Calculations on interstitial Ni at the Frank partial of interstitial type in Si [Fd-3m] (Burgers vector 1/3⟨111⟩, line along ⟨110⟩, fault plane (111), core structure: 5/7 ring, with every atom fourfold, one defect per 15.4 Å of line) with r²SCAN (remark: this method missed its lab check) yield a segregation energy to the dislocation for charge state 0, sign chosen so that positive means attraction of 0.79 eV.